DFT results

formula; case; method; remark; result
interstitial Zn near the interface in model 2 of a-SiO₂ on a-InGaZnO₄; 3.9 Å into the amorphous SiO2 from interface 2, bonded to 3 O at charge +2, unbonded at charge 0; HSE06; "one site in one model; not converged with the cell's size; its depth differs with its charge; this method missed its lab check"; defect effective U parameter centered on charge state +1 -0.68 eV
near-interface Ga vacancy in a pseudomorphic Al₀.₂₅Ga₀.₇₅N/GaN(0001) heterostructure; in GaN, 1.0 Å from interface 1 (GaN (0001), Ga face, against Al₀.₂₅Ga₀.₇₅N), 4 N neighbours; HSE06; "one site in one model; a broken-symmetry spin state; this method missed its lab check"; defect effective U parameter centered on charge state 0 0.68 eV
interstitial H near the interface of HfO2 on Ge(001); 0.1 Å into the Ge from interface 2, the lower (001) face of Ge against HfO2, bonded to 1 O at charge +1, bonded to 1 O at charge -1; HSE06; "one site in one model; includes a wider rearrangement of the stack; the H stays a proton, with its electrons on the stack's own atoms; its depth differs with its charge; this method missed its lab check"; defect effective U parameter centered on charge state 0 -1.91 eV
interstitial H near the Si(001)/SiO₂ interface; 1.2 Å into Si, measured from interface 1, 2 Si bonds (q = +1), 1 Si bonds (q = -1); r²SCAN; "one site in one model; the same calculation in HSE06 missed its lab check"; defect effective U parameter centered on charge state 0 -0.08 eV